Ba₂TaSnO₆ in P4/mmm (under uniaxial strain of +1.5% in the [110] direction, other dimensions fixed) was studied in r2SCAN+SOC, where its N(E) within ~0.2 eV of E_F equals 0.097 states/eV per atom, its strain-induced change in total energy equals 2.680 meV/atom and its stress along the uniaxial loading direction (positive for tension) equals 3.917 GPa. Within DFT (PBEsol), AgCu₂SbTe₄ in I-42m (-0.75% (110) biaxial strain) is found to have a N(E) within ~0.2 eV of E_F of 0.266 states/eV per atom, a strain-induced change in total energy of 0.800 meV/atom and a mean in-plane stress σ_∥ (positive = tensile) of -0.616 GPa. TiRuAl₂ in Fm-3m was studied in DFT (PBEsol), where its N(E) within ~0.2 eV of E_F equals 1.102 states/eV per atom, its Fermi-surface average of v_F equals 2.406 10⁵ m/s, its near-E_F spin polarization equals 54.13 % and its largest atomic spin magnetic moment equals 0.362 Bohr magnetons. Within SCAN, AlB2 in P6/mmm (-1.2% uniaxial strain along [11-20]) is found to have a N(E) within ~0.2 eV of E_F of 0.122 states/eV per atom, a strain-induced change in total energy of 2.510 meV/atom and a stress along the uniaxial loading direction (positive for tension) of -7.107 GPa. Within hybrid DFT (HSE06), MgCuZn₂ in I-4m2 (keeping the MgAgZn₂ lattice) is found to have a N(E) within ~0.2 eV of E_F of 0.216 states/eV per atom and a Fermi-surface average of v_F of 11.97 10⁵ m/s. TaRhAl in Imma was studied in DFT (PBEsol), where its N(E) within ~0.2 eV of E_F equals 0.981 states/eV per atom, its G_H equals 98.33 GPa, its Young's modulus E in the Hill approximation equals 256.5 GPa, its Poisson's ratio (Hill) equals 0.304, its isotropic aggregate V_P equals 5.511 km s⁻¹ and its polycrystalline transverse sound velocity equals 2.922 km s⁻¹. Within rev-vdW-DF2, WPt₂Cu in P4/mmm (-0.75% (100) biaxial strain) is found to have a N(E) within ~0.2 eV of E_F of 0.461 states/eV per atom, a Fermi-surface average of v_F of 5.416 10⁵ m/s, a strain-induced change in total energy of 2.235 meV/atom and a mean in-plane stress σ_∥ (positive = tensile) of -3.263 GPa. Within DFT (PBEsol), TaPt₂ in Cmcm is found to have a N(E) within ~0.2 eV of E_F of 0.446 states/eV per atom, an orientationally averaged unscreened plasma frequency of 4.151 eV and a direction-averaged ρλ of 15.92 10⁻¹⁶ Ω m². Within DFT (r2SCAN), Ca₃GaO in Pm-3m (+0.8% (001) biaxial strain) is found to have a N(E) within ~0.2 eV of E_F of 0.651 states/eV per atom. Ba₃SrN₄I₂ in P1 was studied in DFT-LDA, where its N(E) within ~0.2 eV of E_F equals 0.449 states/eV per atom. Sc₂SbSe in R-3m was studied in optB88-vdW+U+SOC, where its N(E) within ~0.2 eV of E_F equals 0.503 states/eV per atom. Within OFR2, L10 VIr in P4/mmm is found to have a N(E) within ~0.2 eV of E_F of 1.072 states/eV per atom and a Fermi-surface average of v_F of 4.450 10⁵ m/s. SrCaAg₂Au₂Si₄ in C222 was studied in hybrid DFT (HSE06), where its N(E) within ~0.2 eV of E_F equals 0.230 states/eV per atom. MgNi₂Al in P4/mmm (keeping the MgPt₂Al lattice) was studied in DFT (PBEsol), where its N(E) within ~0.2 eV of E_F equals 0.562 states/eV per atom, its Fermi-surface average of v_F equals 4.398 10⁵ m/s, its orientationally averaged unscreened plasma frequency equals 5.388 eV, its ab-plane unscreened plasma frequency equals 5.197 eV, its c-axis Drude plasma frequency equals 5.750 eV and its direction-averaged ρλ equals 9.623 10⁻¹⁶ Ω m². Mo₂SiGe₃ in Cm was studied in hybrid DFT (HSE06) (remark: doubtful: the average over energy may be far from the value at the Fermi level itself, and can even change the other way), where its N(E) within ~0.2 eV of E_F equals 0.061 states/eV per atom. Within r2SCAN+SOC, Ta₄W₃ in P6/mmm is found to have a N(E) within ~0.2 eV of E_F of 0.803 states/eV per atom. Fe3Cu in I4/mmm was studied in TM, where its N(E) within ~0.2 eV of E_F equals 0.801 states/eV per atom, its Fermi-surface average of v_F equals 3.264 10⁵ m/s, its near-E_F spin polarization equals -56.69 % and its largest atomic spin magnetic moment equals 2.641 Bohr magnetons. Within DFT (PBEsol), TiVMo2O6 in R3 (+1.2% biaxial strain in the (0001) plane) (remark: doubtful: it relaxed to a cell whose proportions differ from the given one's by over 8%) is found to have a N(E) within ~0.2 eV of E_F of 0.495 states/eV per atom, a near-E_F spin polarization of -44.38 %, a largest atomic spin magnetic moment of 1.010 Bohr magnetons, a strain-induced change in total energy of 1.972 meV/atom and a mean in-plane stress σ_∥ (positive = tensile) of 2.674 GPa. Zr₂AuAs₄ in P-4m2 was studied in hybrid DFT (HSE06), where its N(E) within ~0.2 eV of E_F equals 0.174 states/eV per atom. SnSi₂ in Imma (-2.25% biaxial (001) strain at constant perpendicular cell length) was studied in optB88-vdW, where its N(E) within ~0.2 eV of E_F equals 0.132 states/eV per atom. CaLa₂Cu in P4mm was studied in SCAN, where its N(E) within ~0.2 eV of E_F equals 1.115 states/eV per atom and its Fermi-surface average of v_F equals 2.808 10⁵ m/s. C54 TiSi2 in Fddd (+0.8% biaxial strain in the (100) plane) was studied in hybrid DFT (HSE06), where its N(E) within ~0.2 eV of E_F equals 0.291 states/eV per atom. Within hybrid DFT (HSE06), Hf₂Ta₂C₃N in Pmmm is found to have a N(E) within ~0.2 eV of E_F of 0.184 states/eV per atom. Pb3Ge3Si2 in Pmm2 was studied in LAK, where its N(E) within ~0.2 eV of E_F equals 0.121 states/eV per atom. SrAg2GeSi in I4mm was studied in r2SCAN+D3(BJ), where its N(E) within ~0.2 eV of E_F equals 0.287 states/eV per atom. L10 AuCu in P4/mmm (+2% uniaxial strain along [110]) was studied in TPSS, where its N(E) within ~0.2 eV of E_F equals 0.298 states/eV per atom, its Fermi-surface average of v_F equals 10.10 10⁵ m/s, its strain-induced change in total energy equals 0.706 meV/atom and its stress along the uniaxial loading direction (positive for tension) equals -0.558 GPa. HgSn in Pm-3m was studied in vdW-DF3-opt2, where its N(E) within ~0.2 eV of E_F equals 0.451 states/eV per atom and its Fermi-surface average of v_F equals 12.47 10⁵ m/s. MnGa in P2₁3 (at 10 GPa) was studied in DFT-LDA, where its N(E) within ~0.2 eV of E_F equals 0.936 states/eV per atom, its near-E_F spin polarization equals -24.64 % and its largest atomic spin magnetic moment equals 2.025 Bohr magnetons. Within hybrid DFT (HSE06), WMo₅ in Cmmm is found to have a N(E) within ~0.2 eV of E_F of 0.439 states/eV per atom. AuMgCuZn in F-43m was studied in DFT-LDA, where its N(E) within ~0.2 eV of E_F equals 0.262 states/eV per atom and its Fermi-surface average of v_F equals 12.62 10⁵ m/s. Within DFT (PBEsol), ErFe2Si2 in I4/mmm (+1% biaxial strain in the (001) plane) (remark: doubtful) is found to have a N(E) within ~0.2 eV of E_F of 2.151 states/eV per atom and a strain-induced change in total energy of -18.09 meV/atom. CaRh₂AlSi in I4mm (at 5 GPa) was studied in DFT-LDA, where its N(E) within ~0.2 eV of E_F equals 0.431 states/eV per atom.